First-principles data

Calculations on SrTaNbO4 (space group Pmc21, orthorhombic) with r2SCAN yield a magnetic moment per atom of 0.0 μ_B/atom.
Calculations on LaNiN (space group P42/mmc, tetragonal) with r2SCAN yield a volumetric mass density of 7.12 g/cm^3, a signed distance to the hull of all other phases (positive above) of 89 meV per atom, an E_coh of 5.41 eV atom⁻¹ and a density of states at the Fermi energy of 0.33 per eV per atom.
Calculations on V2MnFe6Al3 (space group Immm) with r2SCAN yield a magnetic moment per atom of 0.0 μ_B/atom.
Calculations on NaGaGeSi2As2 (space group R3m) with r2SCAN+rVV10 yield a bulk modulus B of 53 GPa.
With PBEsol, we obtain for a Fe3Al4Si(001) slab (space group P4/mmm, tetragonal) (no spin) an E_surf of 1.6 J/m2.
With HSE06, we obtain for zinc-blende BeSe (space group F-43m) a theoretical smallest direct band-gap energy E_g,dir of 5.43 eV and a volumetric mass density of 4.28 g/cm^3. Measurements on BeSe (F-43m) find a smallest direct gap of 5.5 eV (zincblende, direct gap at zone centre) and a density of 4.315 g/cm³ (sphalerite).
Calculations on InAl3O6 (space group Pna21) with r2SCAN yield an energy separation to the next conduction band at the CBM of 1.93 eV, a minimum VB1–VB2 splitting over states near the VBM of 0.00 eV, a lowest hole effective mass in any crystal direction of 3.86 m_e, a maximum eigenvalue of the hole effective-mass tensor of 18.15 m_e, a splitting between the spin-up and spin-down valence band maxima of 0.00 eV and an energy separation to the next band at the valence band maximum of 0.01 eV.
Calculations on Ba6Mn5O13 (space group C2, monoclinic) with r2SCAN yield a formation enthalpy of -2.5 eV atom⁻¹.